DFT results

DFT-HSE06 run on B1 Rh2 Ru1 Sc1 [No. 123] finished: mean density of states in a window of roughly ±0.4 eV centred on E_F = 0.377 states/eV per atom
r2SCAN+SOC run on S4 Sc8 Se3 [No. 12] finished: mean density of states in a window of roughly ±0.4 eV centred on E_F = 0.514 states/eV per atom